First-principles data

Task: estimate the r2SCAN+U result for LuFe2CrO6 (P1).
Answer: magnetic moment per atom 0.17 μB per atom